Calculated properties

We ran GW (G0W0 from r2SCAN) on orthorhombic lithium strontium silver phosphide LiSr2AgP2 (Pmmn, orthorhombic) and found that its theoretical band gap is 1.57 eV.